[DFT-LDA] AlN (aluminum nitride) [R3m, #160]: E_f = -1.91 eV/atom; vs experimental value: AlN (wurtzite, P63mc): formation enthalpy = -318.4 kJ/mol, or -1.65 eV/atom (300 K)
[r²SCAN+rVV10] YNi2P2 [P-3m1, #164], at the lattice parameters of ScNi2P2: DOS near EF (about ±0.2 eV) = 0.649 states/eV per atom
[r2SCAN meta-GGA] BaYCuS3 [Cmcm, #63]: lattice parameter a = 4.012 Å, b-axis lattice constant = 13.52 Å, length of lattice vector c = 10.24 Å, ρ = 4.614 g cm⁻³, average nearest-neighbor distance = 2.538 Å, d_min(Cu–first shell) = 2.327 Å
[GGA-PBEsol] Ba3Ti2S6 [I4/mmm, #139], -0.5% isotropic strain within the (001) plane: lattice parameter a = 4.696 Å, length of lattice vector c = 24.33 Å, ρ = 4.335 g cm⁻³, average nearest-neighbor distance = 2.552 Å, d_min(Ba–first shell) = 3.114 Å, longest Ba bond length in the first coordination shell = 3.775 Å